a-InZnO (In:Zn = 5:1), In atom (neighbours O at 2.08, 2.10, 2.17, 2.21 and 2.22 Å; nearest metal Zn at 2.92 Å; 1.98 Å from the defect) at an O vacancy (charge +1; the missing O was bonded to 3 In; nearest metals In at 2.0 Å, In at 2.0 Å, In at 2.3 Å, Zn at 3.4 Å and Zn at 3.5 Å) by HSE06 on r2SCAN geometries (remark: not checked against measurements; a learned potential made the glass; it may ionize in a larger cell; this method's Ga and In couplings were 30 to 70% too small in two measured radicals; the isotropic part lacks core polarization; this form is never the stable one in HSE06) => isotropic ¹¹⁵In hyperfine coupling 273 MHz, principal ¹¹⁵In hyperfine value (smallest in size) 261 MHz, principal ¹¹⁵In hyperfine value (middle in size) 262 MHz, principal ¹¹⁵In hyperfine value (largest in size) 297 MHz
In-Ga-Zn oxide (amorphous, 1:3:2 metal atomic ratio), In atom (neighbours O at 2.04, 2.08, 2.08, 2.24 and 2.25 Å; nearest metal Ga at 3.06 Å; 5.02 Å from the defect) at an O vacancy (charge +1; the missing O was bonded to 3 Ga; nearest metals Ga at 1.7 Å, Ga at 1.8 Å, Ga at 1.9 Å, Zn at 3.5 Å and Zn at 3.5 Å) by LAK on r2SCAN geometries (remark: not checked against measurements; a learned potential made the glass; the isotropic part lacks core polarization; this form is never the stable one in HSE06) => isotropic ¹¹⁵In hyperfine coupling 60.8 MHz, principal ¹¹⁵In hyperfine value (smallest in size) 58.1 MHz, principal ¹¹⁵In hyperfine value (middle in size) 58.6 MHz, principal ¹¹⁵In hyperfine value (largest in size) 65.8 MHz
non-crystalline InGaZnO4 formed by cooling at 270 kelvin per picosecond, In atom (neighbours O at 2.02, 2.03, 2.08, 2.29 and 2.44 Å; nearest metal In at 3.17 Å; 4.91 Å from the defect) at an O vacancy (charge +1; the missing O was bonded to 2 In, 1 Ga and 1 Zn; nearest metals In at 1.9 Å, Zn at 2.3 Å, In at 2.8 Å, Ga at 3.3 Å and Ga at 3.4 Å) by LAK on r2SCAN geometries (remark: not checked against measurements; a learned potential made the glass; it may ionize in a larger cell; the isotropic part lacks core polarization; this form is never the stable one in HSE06) => isotropic ¹¹⁵In hyperfine coupling 120 MHz, principal ¹¹⁵In hyperfine value (smallest in size) 118 MHz, principal ¹¹⁵In hyperfine value (middle in size) 118 MHz, principal ¹¹⁵In hyperfine value (largest in size) 125 MHz
amorphous In-Ga-Zn oxide (In:Ga:Zn = 5:1:6), In atom (neighbours O at 2.13, 2.15, 2.15, 2.22, 2.24 and 2.26 Å; nearest metal Zn at 2.97 Å; 4.42 Å from the defect) at interstitial H (charge 0; as H on metal; nearest metals Zn at 1.7 Å, In at 2.3 Å, In at 2.5 Å, In at 3.1 Å and Zn at 3.2 Å) by DFT (r2SCAN) (remark: a learned potential made the glass; the structure isn't a minimum in HSE06; this method's Ga and In couplings were 30 to 70% too small in two measured radicals; the isotropic part lacks core polarization; this form is never the stable one in HSE06) => isotropic ¹¹⁵In hyperfine coupling -33.3 MHz, principal ¹¹⁵In hyperfine value (smallest in size) -31.1 MHz, principal ¹¹⁵In hyperfine value (middle in size) -33.9 MHz, principal ¹¹⁵In hyperfine value (largest in size) -35.0 MHz
amorphous In-Zn oxide (In:Zn = 1:1), In atom (neighbours O at 2.12, 2.12, 2.13 and 2.24 Å; nearest metal Zn at 3.02 Å; 2.12 Å from the defect) with the most spin in its sphere at an O vacancy (charge +1; the missing O was bonded to 4 In; nearest metals In at 2.1 Å, In at 2.3 Å, In at 2.4 Å, In at 2.4 Å and Zn at 3.3 Å) by DFT (r2SCAN) (remark: not checked against measurements; a learned potential made the glass; it may ionize in a larger cell; this method's Ga and In couplings were 30 to 70% too small in two measured radicals; the isotropic part lacks core polarization; this form is never the stable one in HSE06) => isotropic ¹¹⁵In hyperfine coupling 1780 MHz, principal ¹¹⁵In hyperfine value (smallest in size) 1742 MHz, principal ¹¹⁵In hyperfine value (middle in size) 1745 MHz, principal ¹¹⁵In hyperfine value (largest in size) 1852 MHz
In-Ga-Zn oxide (amorphous, 4:1:1 metal atomic ratio), In atom (neighbours O at 2.12, 2.15, 2.17, 2.26 and 2.30 Å; nearest metal Ga at 3.23 Å; 1.9 Å from the defect) at an O vacancy holding one H (charge 0; as H on metal; the missing O was bonded to 3 In and 1 Zn; nearest metals In at 1.9 Å, Ga at 1.9 Å, In at 2.5 Å, In at 3.0 Å and Zn at 3.0 Å) by LAK on r2SCAN geometries (remark: not checked against measurements; a learned potential made the glass; the structure isn't a minimum in HSE06; it may ionize in a larger cell; the isotropic part lacks core polarization; this form is never the stable one in HSE06) => isotropic ¹¹⁵In hyperfine coupling 1150 MHz, principal ¹¹⁵In hyperfine value (smallest in size) 1095 MHz, principal ¹¹⁵In hyperfine value (middle in size) 1100 MHz, principal ¹¹⁵In hyperfine value (largest in size) 1256 MHz
a-InZnO (In:Zn = 1:2), In atom (neighbours O at 2.05, 2.05, 2.14, 2.19 and 2.35 Å; nearest metal Zn at 2.84 Å; 4.97 Å from the defect) at an O vacancy holding one H (charge 0; as H on metal; the missing O was bonded to 1 In and 3 Zn; nearest metals In at 1.9 Å, Zn at 1.9 Å, In at 2.4 Å, In at 2.6 Å and Zn at 3.2 Å) by LAK on r2SCAN geometries (remark: not checked against measurements; a learned potential made the glass; it may ionize in a larger cell; the isotropic part lacks core polarization; this form is never the stable one in HSE06) => isotropic ¹¹⁵In hyperfine coupling 31.8 MHz, principal ¹¹⁵In hyperfine value (smallest in size) 29.9 MHz, principal ¹¹⁵In hyperfine value (middle in size) 30.2 MHz, principal ¹¹⁵In hyperfine value (largest in size) 35.2 MHz
In-Ga-Zn oxide (amorphous, 2:1:3 metal atomic ratio), In atom (neighbours O at 2.05, 2.09, 2.16, 2.32 and 2.39 Å; nearest metal Zn at 2.77 Å; 2.05 Å from the defect) at an O vacancy (charge +1; the missing O was bonded to 3 In and 1 Zn; nearest metals Zn at 1.9 Å, In at 2.1 Å, In at 2.6 Å, In at 2.6 Å and In at 3.2 Å) by LAK on r2SCAN geometries (remark: not checked against measurements; a learned potential made the glass; it may ionize in a larger cell; the isotropic part lacks core polarization; this form is never the stable one in HSE06) => isotropic ¹¹⁵In hyperfine coupling 1220 MHz, principal ¹¹⁵In hyperfine value (smallest in size) 1137 MHz, principal ¹¹⁵In hyperfine value (middle in size) 1143 MHz, principal ¹¹⁵In hyperfine value (largest in size) 1381 MHz
In-Ga-Zn oxide (amorphous, 2:1:1 metal atomic ratio), In atom (neighbours O at 2.04, 2.10, 2.11 and 2.18 Å; nearest metal Zn at 2.94 Å; 2.47 Å from the defect) at an O vacancy (charge +1; the missing O was bonded to 3 In and 1 Zn; nearest metals In at 2.1 Å, Zn at 2.2 Å, In at 2.3 Å, In at 2.5 Å and Ga at 3.3 Å) by LAK on r2SCAN geometries (remark: not checked against measurements; a learned potential made the glass; it may ionize in a larger cell; the isotropic part lacks core polarization; this form is never the stable one in HSE06) => isotropic ¹¹⁵In hyperfine coupling 254 MHz, principal ¹¹⁵In hyperfine value (smallest in size) 251 MHz, principal ¹¹⁵In hyperfine value (middle in size) 252 MHz, principal ¹¹⁵In hyperfine value (largest in size) 260 MHz
In-Ga-Zn oxide (amorphous, 3:1:2 metal atomic ratio), In atom (neighbours O at 2.08, 2.12, 2.15, 2.16 and 2.24 Å; nearest metal Zn at 3.17 Å; 2.75 Å from the defect) at interstitial H (charge 0; as H on metal; nearest metals Zn at 1.8 Å, In at 2.3 Å, In at 2.8 Å, Zn at 3.0 Å and Ga at 3.1 Å) by LAK on r2SCAN geometries (remark: a learned potential made the glass; the structure isn't a minimum in HSE06; the isotropic part lacks core polarization; this form is never the stable one in HSE06) => isotropic ¹¹⁵In hyperfine coupling -73.6 MHz, principal ¹¹⁵In hyperfine value (smallest in size) -71.6 MHz, principal ¹¹⁵In hyperfine value (middle in size) -72.4 MHz, principal ¹¹⁵In hyperfine value (largest in size) -76.8 MHz
amorphous In-Ga-Zn oxide (In:Ga:Zn = 1:1:2), In atom (neighbours O at 2.13, 2.17, 2.20, 2.33, 2.39, 2.46 and 2.57 Å; nearest metal Ga at 3.19 Å; 4.17 Å from the defect) at an O vacancy (charge +1; the missing O was bonded to 1 In, 1 Ga and 1 Zn; nearest metals Ga at 1.6 Å, In at 2.0 Å, Zn at 2.4 Å, Zn at 3.2 Å and Zn at 3.3 Å) by LAK on r2SCAN geometries (remark: not checked against measurements; a learned potential made the glass; the isotropic part lacks core polarization; this form is never the stable one in HSE06) => isotropic ¹¹⁵In hyperfine coupling 80.0 MHz, principal ¹¹⁵In hyperfine value (smallest in size) 79.0 MHz, principal ¹¹⁵In hyperfine value (middle in size) 79.0 MHz, principal ¹¹⁵In hyperfine value (largest in size) 82.0 MHz
amorphous In-Ga-Zn oxide (In:Ga:Zn = 2:3:1), In atom (neighbours O at 2.05, 2.09, 2.13, 2.34 and 2.38 Å; nearest metal Ga at 3.18 Å; 2.23 Å from the defect) at an O vacancy (charge +1; the missing O was bonded to 2 In and 2 Ga; nearest metals Ga at 1.8 Å, Ga at 2.1 Å, In at 2.2 Å, In at 2.5 Å and Zn at 3.3 Å) by HSE06 on r2SCAN geometries (remark: not checked against measurements; a learned potential made the glass; this method's Ga and In couplings were 30 to 70% too small in two measured radicals; the isotropic part lacks core polarization; this form is never the stable one in HSE06) => isotropic ¹¹⁵In hyperfine coupling 167 MHz, principal ¹¹⁵In hyperfine value (smallest in size) 158 MHz, principal ¹¹⁵In hyperfine value (middle in size) 160 MHz, principal ¹¹⁵In hyperfine value (largest in size) 182 MHz
a-InGaO (In:Ga = 1:2), In atom (neighbours O at 2.11, 2.12, 2.12 and 2.30 Å; nearest metal Ga at 2.88 Å; 3.34 Å from the defect) at an O vacancy holding one H (charge 0; as H on metal; the missing O was bonded to 1 In and 2 Ga; nearest metals Ga at 1.6 Å, Ga at 1.7 Å, In at 2.9 Å, Ga at 3.1 Å and Ga at 3.2 Å) by DFT (r2SCAN) (remark: not checked against measurements; a learned potential made the glass; this method's Ga and In couplings were 30 to 70% too small in two measured radicals; the isotropic part lacks core polarization; this form is never the stable one in HSE06) => isotropic ¹¹⁵In hyperfine coupling 1266 MHz, principal ¹¹⁵In hyperfine value (smallest in size) 1203 MHz, principal ¹¹⁵In hyperfine value (middle in size) 1208 MHz, principal ¹¹⁵In hyperfine value (largest in size) 1386 MHz
a-InGaO (In:Ga = 1:1), In atom (neighbours O at 2.12, 2.19, 2.20 and 2.33 Å; nearest metal Ga at 3.12 Å; 1.99 Å from the defect) with the most spin in its sphere at an O vacancy (charge +1; the missing O was bonded to 2 In and 1 Ga; nearest metals In at 2.0 Å, In at 3.0 Å, Ga at 3.1 Å, Ga at 3.2 Å and Ga at 3.3 Å) by LAK on r2SCAN geometries (remark: not checked against measurements; a learned potential made the glass; the isotropic part lacks core polarization; this form is never the stable one in HSE06) => isotropic ¹¹⁵In hyperfine coupling 7548 MHz, principal ¹¹⁵In hyperfine value (smallest in size) 7446 MHz, principal ¹¹⁵In hyperfine value (middle in size) 7458 MHz, principal ¹¹⁵In hyperfine value (largest in size) 7741 MHz
In-Ga-Zn oxide (amorphous, 3:1:1 metal atomic ratio), In atom (neighbours O at 2.15, 2.18, 2.18, 2.20, 2.23 and 2.41 Å; nearest metal Zn at 3.11 Å; 5.15 Å from the defect) at an O vacancy (charge +1; the missing O was bonded to 2 In and 1 Zn; nearest metals In at 1.5 Å, In at 2.5 Å, Zn at 2.7 Å, Ga at 3.2 Å and In at 3.5 Å) by HSE06 on r2SCAN geometries (remark: not checked against measurements; a learned potential made the glass; this method's Ga and In couplings were 30 to 70% too small in two measured radicals; the isotropic part lacks core polarization; this form is never the stable one in HSE06) => isotropic ¹¹⁵In hyperfine coupling 83.6 MHz, principal ¹¹⁵In hyperfine value (smallest in size) 79.8 MHz, principal ¹¹⁵In hyperfine value (middle in size) 80.3 MHz, principal ¹¹⁵In hyperfine value (largest in size) 90.6 MHz
a-InGaO (In:Ga = 2:1), In atom (neighbours O at 2.10, 2.15, 2.16, 2.20, 2.25 and 2.46 Å; nearest metal In at 3.13 Å; 5.1 Å from the defect) at an O vacancy (charge +1; the missing O was bonded to 2 In and 1 Ga; nearest metals In at 1.8 Å, In at 2.1 Å, Ga at 2.6 Å, Ga at 3.2 Å and Ga at 3.4 Å) by LAK on r2SCAN geometries (remark: not checked against measurements; a learned potential made the glass; the isotropic part lacks core polarization; this form is never the stable one in HSE06) => isotropic ¹¹⁵In hyperfine coupling 127 MHz, principal ¹¹⁵In hyperfine value (smallest in size) 123 MHz, principal ¹¹⁵In hyperfine value (middle in size) 123 MHz, principal ¹¹⁵In hyperfine value (largest in size) 135 MHz
a-InZnO (In:Zn = 1:3), In atom (neighbours O at 2.12, 2.12, 2.13, 2.16 and 2.30 Å; nearest metal Zn at 2.86 Å; 4.74 Å from the defect) at an O vacancy (charge +1; the missing O was bonded to 2 In and 2 Zn; nearest metals Zn at 1.8 Å, Zn at 2.3 Å, In at 2.4 Å, In at 2.6 Å and Zn at 2.8 Å) by HSE06 on r2SCAN geometries (remark: not checked against measurements; a learned potential made the glass; it may ionize in a larger cell; this method's Ga and In couplings were 30 to 70% too small in two measured radicals; the isotropic part lacks core polarization; this form is never the stable one in HSE06) => isotropic ¹¹⁵In hyperfine coupling 178 MHz, principal ¹¹⁵In hyperfine value (smallest in size) 176 MHz, principal ¹¹⁵In hyperfine value (middle in size) 177 MHz, principal ¹¹⁵In hyperfine value (largest in size) 182 MHz
In-Ga-Zn oxide (amorphous, 1:2:1 metal atomic ratio), In atom (neighbours O at 2.09, 2.14, 2.16, 2.18, 2.21 and 2.31 Å; nearest metal In at 3.16 Å; 4.62 Å from the defect) at an O vacancy (charge +1; the missing O was bonded to 1 In, 2 Ga and 1 Zn; nearest metals Ga at 1.8 Å, In at 1.9 Å, Ga at 2.5 Å, Zn at 2.6 Å and Ga at 3.8 Å) by DFT (r2SCAN) (remark: not checked against measurements; a learned potential made the glass; this method's Ga and In couplings were 30 to 70% too small in two measured radicals; the isotropic part lacks core polarization; this form is never the stable one in HSE06) => isotropic ¹¹⁵In hyperfine coupling 79.0 MHz, principal ¹¹⁵In hyperfine value (smallest in size) 76.1 MHz, principal ¹¹⁵In hyperfine value (middle in size) 76.5 MHz, principal ¹¹⁵In hyperfine value (largest in size) 84.5 MHz
In-Ga-Zn oxide (amorphous, 2:1:2 metal atomic ratio), In atom (neighbours O at 2.00, 2.05, 2.08 and 2.10 Å; nearest metal Ga at 3.39 Å; 3.41 Å from the defect) at interstitial H (charge 0; as H on metal; nearest metals Zn at 1.7 Å, Ga at 3.0 Å, Zn at 3.4 Å, In at 3.4 Å and In at 3.5 Å) by HSE06 on r2SCAN geometries (remark: a learned potential made the glass; the structure isn't a minimum in HSE06; this method's Ga and In couplings were 30 to 70% too small in two measured radicals; the isotropic part lacks core polarization; this form is never the stable one in HSE06) => isotropic ¹¹⁵In hyperfine coupling -21.6 MHz, principal ¹¹⁵In hyperfine value (smallest in size) -20.9 MHz, principal ¹¹⁵In hyperfine value (middle in size) -21.5 MHz, principal ¹¹⁵In hyperfine value (largest in size) -22.3 MHz
amorphous In-Zn oxide (In:Zn = 2:1), metal with the most spin at an O vacancy holding one H (charge 0; with one electron trapped on metals) by LAK on r2SCAN geometries (remark: not checked against measurements; a learned potential made the glass; the isotropic part lacks core polarization; such forms are almost never the stable ones; most sites may ionize in a larger cell; some sites aren't minima in HSE06) => isotropic ¹¹⁵In hyperfine coupling (mean over 4 sites where that is In) 3209 MHz, isotropic ¹¹⁵In hyperfine coupling (lowest of 4 sites where that is In) 2101 MHz, isotropic ¹¹⁵In hyperfine coupling (highest of 4 sites where that is In) 4617 MHz, scatter (1σ) of the isotropic ¹¹⁵In hyperfine coupling (over 4 sites where that is In) 1126 MHz
In-Ga-Zn oxide (amorphous, 10:1:1 metal atomic ratio), In atom (neighbours O at 2.10, 2.10, 2.12, 2.18 and 2.25 Å; H at 2.44 Å; nearest metal Ga at 3.25 Å; 2.44 Å from the defect) at interstitial H (charge 0; as H on metal; nearest metals Zn at 1.8 Å, In at 2.4 Å, Ga at 2.7 Å, In at 3.0 Å and Ga at 3.1 Å) by LAK on r2SCAN geometries (remark: a learned potential made the glass; the isotropic part lacks core polarization; this form is never the stable one in HSE06) => isotropic ¹¹⁵In hyperfine coupling -109 MHz, principal ¹¹⁵In hyperfine value (smallest in size) -104 MHz, principal ¹¹⁵In hyperfine value (middle in size) -109 MHz, principal ¹¹⁵In hyperfine value (largest in size) -114 MHz
In-Ga-Zn oxide (amorphous, 1:1:4 metal atomic ratio), In atom (neighbours O at 2.06, 2.06, 2.07, 2.08 and 2.58 Å; nearest metal Zn at 3.00 Å; 3.68 Å from the defect) at an O vacancy holding two H (charge +1; as two H on metals; the missing O was bonded to 1 In and 3 Zn; nearest metals Zn at 1.8 Å, Zn at 1.9 Å, Zn at 2.1 Å, In at 2.6 Å and Ga at 3.2 Å) by HSE06 on r2SCAN geometries (remark: a learned potential made the glass; this method's Ga and In couplings were 30 to 70% too small in two measured radicals; the isotropic part lacks core polarization; this form is never the stable one in HSE06) => isotropic ¹¹⁵In hyperfine coupling -28.9 MHz, principal ¹¹⁵In hyperfine value (smallest in size) -26.6 MHz, principal ¹¹⁵In hyperfine value (middle in size) -29.8 MHz, principal ¹¹⁵In hyperfine value (largest in size) -30.3 MHz